* AlIn2GaO6 (P-6m2), neutral O vacancy (next to 1 Ga and 3 In), 40-atom cell, from the pure elements: SevenNet-0 (machine-learned potential) formation energy 4.42 eV